First-principles data

At the r2SCAN+rVV10 level, Rh (001) bonded to SrO-ended SrTiO$_3$ (001) (remark: this method failed a lab check: a work of adhesion's change between two substrates) shows a work of separation of 1.22 J/m², a work of adhesion (at most twice the metal's surface energy) of 1.22 J/m² and a contact angle of 127 degrees.
According to r2SCAN+rVV10 with HSE06 band edges, the pyrochlore La$_2$Zr$_2$O$_7$ (110)/cubic BeSe (110) heterojunction has a valence offset (film less substrate) of -1.89 eV and a conduction offset (film less substrate) of 0.324 eV.